{"compound": "MnCo4Ga3", "space_group": "Pmmm", "method": "DFT-r2SCAN", "position of the reflectivity dip [nm]": 480, "reflectance at the dip [%]": 44}
{"compound": "D019 Ti3Ga", "method": "DFT-r2SCAN", "position of the reflectivity dip [nm]": 410, "reflectance at the dip [%]": 49}
{"compound": "rocksalt indium(II) selenide", "space_group": "Fm-3m", "method": "DFT-r2SCAN", "position of the reflectivity dip [nm]": 630, "reflectance at the dip [%]": 2}
{"compound": "Sc3HfZr4N8", "space_group": "R-3m", "method": "DFT-r2SCAN", "position of the reflectivity dip [nm]": 460, "reflectance at the dip [%]": 3}
{"compound": "Y3CuGa3Si2", "space_group": "P-62m", "method": "DFT-r2SCAN", "position of the reflectivity dip [nm]": 500, "reflectance at the dip [%]": 51}
{"compound": "CeZn", "space_group": "Pm-3m", "method": "DFT-r2SCAN", "position of the reflectivity dip [nm]": 650, "reflectance at the dip [%]": 57}
{"compound": "FeNi2Zn", "space_group": "Cmmm", "method": "DFT-r2SCAN", "position of the reflectivity dip [nm]": 690, "reflectance at the dip [%]": 53}
{"compound": "Fe12NiGe3", "space_group": "Pm-3m", "method": "DFT-r2SCAN", "position of the reflectivity dip [nm]": 700, "reflectance at the dip [%]": 52}
{"compound": "NiHfTe2", "space_group": "Cmce", "method": "r2SCAN+rVV10", "position of the reflectivity dip [nm]": 480, "reflectance at the dip [%]": 33}
{"compound": "SrAg6Sb2", "space_group": "P4/mmm", "method": "DFT-r2SCAN", "position of the reflectivity dip [nm]": 610, "reflectance at the dip [%]": 42}
{"compound": "ScCu6Si2", "space_group": "P4/mmm", "method": "DFT-r2SCAN", "position of the reflectivity dip [nm]": 520, "reflectance at the dip [%]": 42}
{"compound": "Nb2NiPd", "space_group": "P4/mmm", "method": "DFT-r2SCAN", "position of the reflectivity dip [nm]": 450, "reflectance at the dip [%]": 51}